First-principles data

| crystal | method | result |
|---|---|---|
| YSe (100) (Fm3̄m)/AuSn (101̄1) (P6₃/mmc) | r2SCAN+rVV10 | W_sep 1.48 J/m²; shortest interatomic distance across the interface 2.79 Å; contact potential difference Φ(YSe) − Φ(AuSn) -2.06 eV |
| Im-3m Na(110) on Cmcm Zr3AlN(001) | r2SCAN+rVV10 | W_sep 1.10 J/m²; shortest interatomic distance across the interface 3.07 Å; contact potential difference Φ(Na) − Φ(Zr₃AlN) -1.04 eV |